## NaNi2O4 (sodium nickel oxide) in C2/m, double counting: following, kelvin: 600
PBEsol+DMFT at 600 K, paramagnetic results
paramagnet's gap by DMFT: 0.0 eV
mass enhancement by DMFT: 1.9
electronic heat capacity coefficient γ by DMFT, per formula unit: 42.1 mJ/(mol K²)
paramagnet's largest lasting local moment along one axis by DMFT: 0.5 μB
largest instantaneous local moment along one axis by DMFT: 1.27 μB

## Co-Os compound CoOs in P4/mmm
r2SCAN meta-GGA results
density: 16.71 g/cm³
energy above competing phases: 297 meV/atom
cohesive energy: 6.13 eV/atom

## ScNbH4 (scandium niobium hydride) in P4/mmm
r2SCAN meta-GGA results
volume: 8.3 Å³/atom

## K2Fe(SO4)F2 in P2_1/m
r2SCAN+U results
volume: 15.2 Å³/atom

## PrRe2B6 (praseodymium rhenium boride) in Immm
DFT (PBE) results
formation energy: -0.36 eV/atom

## Na2NiFe2O5 (sodium nickel iron oxide) in P2/m
r2SCAN+U results
calculated least direct gap: 1.91 eV

## RbAlH4 in I41/amd
r2SCAN meta-GGA results
calculated least direct gap: 4.89 eV

## KSbS2 in C2/c
DFT (PBE) results
density: 2.99 g/cm³
energy above competing phases: -38 meV/atom
cohesive energy: 3.18 eV/atom
lab value: density = 3.26 g/cm³ (monoclinic, X-ray density)